Simulation summary

a-InGaZnO<sub>4</sub> (low density, 5.53 g/cc), O atom (neighbours Ga at 1.83 Å (which has 4 O), In at 2.14 Å (6 O), Zn at 2.15 Å (4 O), In at 2.59 Å (5 O)), defect-free, quenched sample 7, 1 eV broadening, energy scale calibrated to ZnO's measured peak by r2SCAN with half a core hole (remark: not checked against measurements; a learned potential made the glass) -> oxygen K-edge photoabsorption cross section at peak 1 of 3 0.96 Mb, σ<sub>peak</sub> (O K-edge, 2nd of 3 peaks) 1.04 Mb, O K-edge XANES peak cross-section (peak 3 of 3) 1.06 Mb